hybrid DFT (HSE06) run on (100) Ag2BaGe2 surface in I4/mmm, 4.6 Å film (remark: doubtful: it includes the strain energy of another functional's geometry) finished: specific surface energy = 0.78 J m-2
DFT (LDA) run on (11-20) LaScSe2 surface in R-3m, 7.9 Å film finished: electron work function = 3.07 eV
r2SCAN+SOC run on Ca3Pd2As4 in C2/m finished: density of electronic states g(E) within roughly 0.2 eV on either side of the Fermi level = 0.319 states/eV per atom
DFT (LDA) run on BiGaO3 in Pmc2_1, germanium dopant on a bismuth site (GeBi), 1 in 6 (remark: doubtful: it includes the strain energy of another functional's geometry) finished: substitution energy = 1.32 eV
DFT (PBEsol) run on TiVZn4 in P4/mmm finished: bulk modulus K = 126 GPa
DFT (PBEsol) run on (110) Fe2V3 surface in P4/mmm, 6.1 Å film finished: specific surface energy = 2.81 J m-2
DFT (PBEsol) run on (11-20) lutetium(III) telluride surface in R-3, 3.7 Å film finished: calculated smallest valence-to-conduction band gap at the same k-point = 0.969 eV
LDA+U run on Bi2Li3Sm in P-3m1 finished: calculated E_g = 0.00 eV
HSEsol run on ordered InP0.8Sb0.2, (010) film, about 11 Å thick ({110} on the underlying cubic axes), with As for the outermost P finished: calculated smallest valence-to-conduction band gap at the same k-point = 1.044 eV
evGW0@r2SCAN run on AuRhGeS4 in Imma finished: calculated E_g = 1.33 eV
hybrid DFT (HSE06) run on (100) vanadium digermanide surface in I4/mmm, 6.5 Å film (remark: doubtful: it includes the strain energy of another functional's geometry) finished: specific surface energy = 1.81 J m-2
DFT (PBEsol) run on AgAlCd2Se4 in I-42m finished: elastic stiffness coefficient c13 = 49.60 GPa, elastic stiffness coefficient c33 = 67.08 GPa, elastic stiffness coefficient c44 = 23.28 GPa, polycrystalline Poisson's ratio ν (Hill average) = 0.364, polycrystalline longitudinal sound velocity = 3.826 km/s, transverse sound velocity v_t of the polycrystalline aggregate = 1.767 km/s